Calculated properties

When a complex of substitutional fluorine on the oxygen site and substitutional scandium on the hafnium site in monoclinic hafnium dioxide is calculated with HSE (remark: the host may rearrange around Sc_Hf(+1)), the binding energy (Fermi level at the host's own trapped hole's level, positive means attraction) is 0.04 eV.

We ran HSE on a complex of substitutional phosphorus on the silicon site and the hydrogen interstitial in α-quartz silicon dioxide and found that its binding energy (P_Si (q = +1) + H_i (q = -1) ⇌ (P_Si-H_i) (q = 0), positive means attraction) is 2.14 eV.

We ran PBE0 on a complex of substitutional nitrogen on the oxygen site and the copper interstitial in alpha-aluminium oxide and found that its binding energy (N_O (q = +1) + Cu_i (q = +2) ⇌ (N_O-Cu_i) (q = +3), positive means attraction) is 0.11 eV, its binding energy (N_O (q = 0) + Cu_i (q = +2) ⇌ (N_O-Cu_i) (q = +2), positive means attraction) is 0.75 eV, its binding energy (N_O (q = 0) + Cu_i (q = +1) ⇌ (N_O-Cu_i) (q = +1), positive means attraction) is 1.93 eV and its binding energy (N_O (q = -1) + Cu_i (q = +1) ⇌ (N_O-Cu_i) (q = 0), positive means attraction) is 1.06 eV.

We ran PBE0 on a complex of substitutional nitrogen on the oxygen site and substitutional scandium on the zirconium site in baddeleyite (zirconium oxide) (remark: the host may rearrange around N_O–Sc_Zr(+3)) and found that its binding energy (N_O (q = +4) + Sc_Zr (q = -1) ⇌ (N_O-Sc_Zr) (q = +3), positive means attraction) is 1.11 eV.